Simulation summary

[HSE06 ΔSCF on r²SCAN geometries] amorphous InGaZnO4, In atom (neighbours O at 2.00, 2.01, 2.03 and 2.09 Å; nearest metal Zn at 3.04 Å; 1.96 Å from the defect) at an O vacancy (charge +2; the missing O was bonded to 2 In and 1 Zn; nearest metals In at 2.0 Å, In at 2.1 Å, Zn at 2.8 Å, Zn at 3.5 Å and Ga at 3.6 Å) (remark: not checked against measurements; a learned potential made the glass; includes a lasting rearrangement of the glass; without the cell's charged background, about 0.2 eV higher per unit of positive charge): In 3d chemical shift in binding energy, referenced to the average of all In sites in the defect-free film = 0.54 eV
[HSE06 ΔSCF on r²SCAN geometries] amorphous In-Zn oxide (In:Zn = 1:2), metal atom (of those within 4 Å) whose 1s level changes most at interstitial H (charge +1) (remark: not checked against measurements; a learned potential made the glass; without the cell's charged background, about 0.2 eV higher per unit of positive charge): site-averaged In 3d CLS (4 In sites, site BE minus mean In BE in the defect-free film) = 0.21 eV, In 3d CLS (min. of 4 In sites, site BE minus average In BE in the defect-free film) = -0.02 eV, ΔBE(In 3d) relative to the In mean in the defect-free film (max of 4 In sites) = 0.48 eV
[HSE06 ΔSCF on r²SCAN geometries] bixbyite In2O3 (space group Ia-3), complex formed by W incorporated on the In sublattice and a missing In atom (WIn–VIn), charge 0, on the In site with 6 O at 2.18 Å and the In site with 6 O at 2.13 to 2.23 Å, atom: In with 6 O at 2.09 to 2.45 Å, 3.4 Å from the defect (remark: such values missed their lab check, which had only other elements): In 3d core-level shift relative to the same site in the perfect crystal = 0.37 eV, In 3d XPS chemical shift vs. the mean of all indium sites in the defect-free crystal = 0.38 eV
[r²SCAN ΔSCF] amorphous In-Ga-Zn oxide (In:Ga:Zn = 3:2:1), In atom (neighbours O at 2.01, 2.14, 2.20 and 2.22 Å; H at 1.85 Å; nearest metal Ga at 2.86 Å; 1.85 Å from the defect) at an O vacancy holding one H (charge +1; as H on metal; the missing O was bonded to 3 In and 1 Ga; nearest metals In at 1.9 Å, In at 2.2 Å, In at 2.6 Å, Ga at 2.7 Å and In at 3.8 Å) (remark: not checked against measurements; a learned potential made the glass; without the cell's charged background, about 0.2 eV higher per unit of positive charge): In 3d chemical shift in binding energy, referenced to the average of all In sites in the defect-free film = 0.15 eV
[LAK ΔSCF on r²SCAN geometries] amorphous phase of In-Ga-Zn-O with 10:1:1 cation stoichiometry, In atom (with a share of the trapped electrons; neighbours O at 2.16, 2.23, 2.33 and 2.64 Å; nearest metal In at 3.03 Å; 3.27 Å from the defect) at an O vacancy holding one H (charge -1; as H on metal; the missing O was bonded to 2 In and 1 Ga; nearest metals Ga at 2.0 Å, In at 2.7 Å, In at 3.0 Å, In at 3.1 Å and In at 3.4 Å) (remark: not checked against measurements; a learned potential made the glass; it may ionize in a larger cell; metals trap two of the electrons, and in HSE06 such forms are almost never as stable as charge +1; includes a lasting rearrangement of the glass; without the cell's charged background, about 0.2 eV higher per unit of positive charge): In 3d chemical shift in binding energy, referenced to the average of all In sites in the defect-free film = -0.50 eV
[HSE06 ΔSCF on r²SCAN geometries] amorphous phase of In-Ga-Zn-O with 5:1:3 cation stoichiometry, In atom (with a share of the trapped electrons; neighbours O at 2.11, 2.16, 2.25 and 2.41 Å; nearest metal In at 2.87 Å; 3.38 Å from the defect) at interstitial H (charge -1; as a hydroxyl; nearest metals Zn at 2.6 Å, In at 2.8 Å, In at 2.9 Å, In at 3.1 Å and In at 3.1 Å) (remark: not checked against measurements; a learned potential made the glass; metals trap two of the electrons, and in HSE06 such forms are almost never as stable as charge +1; includes a lasting rearrangement of the glass; without the cell's charged background, about 0.2 eV higher per unit of positive charge): In 3d chemical shift in binding energy, referenced to the average of all In sites in the defect-free film = -0.27 eV
[LAK ΔSCF on r²SCAN geometries] amorphous phase of In-Ga-Zn-O with 2:1:1 cation stoichiometry, In atom (with a share of the trapped electrons; neighbours O at 2.18, 2.20, 2.22 and 2.23 Å; nearest metal In at 3.09 Å; 2.04 Å from the defect) at an O vacancy (charge 0; the missing O was bonded to 3 In and 1 Zn; nearest metals In at 1.8 Å, In at 2.0 Å, Zn at 2.1 Å, In at 2.6 Å and Ga at 3.3 Å) (remark: not checked against measurements; a learned potential made the glass): In 3d chemical shift in binding energy, referenced to the average of all In sites in the defect-free film = -0.20 eV
[HSE06 ΔSCF on r²SCAN geometries] amorphous phase of In-Ga-Zn-O with 5:1:6 cation stoichiometry, In atom (with a share of the trapped electrons; neighbours O at 2.09, 2.25 and 2.32 Å; H at 2.21 Å; nearest metal In at 2.88 Å; 1.92 Å from the defect) at an O vacancy holding one H (charge -1; as H on metal; the missing O was bonded to 3 In; nearest metals In at 1.9 Å, In at 2.2 Å, In at 2.4 Å, In at 2.5 Å and Ga at 3.6 Å) (remark: not checked against measurements; a learned potential made the glass; it may ionize in a larger cell; metals trap two of the electrons, and in HSE06 such forms are almost never as stable as charge +1; includes a lasting rearrangement of the glass; without the cell's charged background, about 0.2 eV higher per unit of positive charge): In 3d chemical shift in binding energy, referenced to the average of all In sites in the defect-free film = -0.15 eV
[r²SCAN ΔSCF] amorphous phase of In-Ga-Zn-O with 2:2:1 cation stoichiometry, In atom (neighbours O at 2.11, 2.12, 2.16, 2.19, 2.23 and 2.34 Å; nearest metal Ga at 3.03 Å), pristine structure from quench run 7 (remark: not checked against measurements; a learned potential made the glass): In 3d chemical shift in binding energy, referenced to the average of all In sites in the defect-free film = -0.18 eV
[HSE06 ΔSCF on r²SCAN geometries] amorphous In-Ga oxide (In:Ga = 1:1), In atom (with a share of the trapped electrons; neighbours O at 2.17, 2.21, 2.23 and 2.29 Å; nearest metal In at 2.87 Å; 1.83 Å from the defect) at an O vacancy (charge 0; the missing O was bonded to 2 In and 1 Ga; nearest metals In at 1.6 Å, In at 1.8 Å, Ga at 2.2 Å, Ga at 3.6 Å and Ga at 3.7 Å) (remark: not checked against measurements; a learned potential made the glass): In 3d chemical shift in binding energy, referenced to the average of all In sites in the defect-free film = -0.43 eV
[r²SCAN ΔSCF] amorphous phase of In-Ga-Zn-O with 3:1:1 cation stoichiometry, In atom (neighbours O at 2.13, 2.16, 2.20, 2.26 and 2.57 Å; H at 1.79 Å; nearest metal Ga at 3.01 Å; 1.79 Å from the defect) at interstitial H (charge -1; as H on metal; nearest metals In at 1.8 Å, Ga at 1.8 Å, In at 3.1 Å, Ga at 3.1 Å and In at 3.4 Å) (remark: not checked against measurements; a learned potential made the glass; usually not the lowest form at this charge; without the cell's charged background, about 0.2 eV higher per unit of positive charge): In 3d chemical shift in binding energy, referenced to the average of all In sites in the defect-free film = -0.27 eV
[r²SCAN ΔSCF] amorphous indium zinc oxide with an atomic In:Zn ratio of 1:1, In atom (neighbours O at 2.16, 2.20, 2.22, 2.23 and 2.23 Å; H at 1.90 Å; nearest metal In at 3.19 Å; 1.9 Å from the defect) at an O vacancy holding two H (charge 0; as two H on metals; the missing O was bonded to 4 In; nearest metals In at 2.1 Å, In at 2.1 Å, In at 2.3 Å, In at 2.5 Å and In at 3.5 Å) (remark: not checked against measurements; a learned potential made the glass; includes a lasting rearrangement of the glass): In 3d chemical shift in binding energy, referenced to the average of all In sites in the defect-free film = 0.13 eV
[LAK ΔSCF on r²SCAN geometries] amorphous phase of In-Ga-Zn-O with 4:1:1 cation stoichiometry, In atom (neighbours O at 2.08, 2.13, 2.13, 2.15 and 2.35 Å; nearest metal In at 3.19 Å; 2.75 Å from the defect) at an O vacancy (charge +2; the missing O was bonded to 2 In and 2 Zn; nearest metals In at 2.0 Å, Zn at 2.4 Å, In at 2.7 Å, Zn at 2.8 Å and In at 3.4 Å) (remark: not checked against measurements; a learned potential made the glass; includes a lasting rearrangement of the glass; without the cell's charged background, about 0.2 eV higher per unit of positive charge): In 3d chemical shift in binding energy, referenced to the average of all In sites in the defect-free film = 0.56 eV
[LAK ΔSCF on r²SCAN geometries] amorphous In-Zn oxide (In:Zn = 1:5), In atom (with a share of the trapped electrons; neighbours O at 2.13, 2.14, 2.14 and 2.21 Å; nearest metal Zn at 2.66 Å; 2.18 Å from the defect) at an O vacancy (charge 0; the missing O was bonded to 1 In and 3 Zn; nearest metals Zn at 1.6 Å, Zn at 1.7 Å, In at 2.2 Å, Zn at 2.6 Å and Zn at 3.1 Å) (remark: not checked against measurements; a learned potential made the glass): In 3d chemical shift in binding energy, referenced to the average of all In sites in the defect-free film = -0.32 eV
[r²SCAN ΔSCF] amorphous In-Ga oxide (In:Ga = 3:1), In atom (with a share of the trapped electrons; neighbours O at 2.11, 2.15, 2.16, 2.25 and 2.35 Å; nearest metal In at 2.72 Å; 3.14 Å from the defect) at interstitial H (charge -1; as a hydroxyl; nearest metals In at 2.6 Å, In at 2.6 Å, In at 2.6 Å, In at 2.8 Å and In at 3.1 Å) (remark: not checked against measurements; a learned potential made the glass; it may ionize in a larger cell; metals trap two of the electrons, and in HSE06 such forms are almost never as stable as charge +1; includes a lasting rearrangement of the glass; without the cell's charged background, about 0.2 eV higher per unit of positive charge): In 3d chemical shift in binding energy, referenced to the average of all In sites in the defect-free film = -0.92 eV
[HSE06 ΔSCF on r²SCAN geometries] amorphous phase of In-Ga-Zn-O with 1:2:1 cation stoichiometry, In atom (with a share of the trapped electrons; neighbours O at 2.12, 2.15, 2.19 and 2.29 Å; nearest metal Ga at 2.53 Å; 1.76 Å from the defect) at an O vacancy holding one H (charge -1; as H on metal; the missing O was bonded to 1 In, 2 Ga and 1 Zn; nearest metals Ga at 1.6 Å, In at 1.8 Å, Ga at 2.1 Å, Zn at 2.6 Å and Zn at 3.6 Å) (remark: not checked against measurements; a learned potential made the glass; metals trap two of the electrons, and in HSE06 such forms are almost never as stable as charge +1; without the cell's charged background, about 0.2 eV higher per unit of positive charge): In 3d chemical shift in binding energy, referenced to the average of all In sites in the defect-free film = -0.93 eV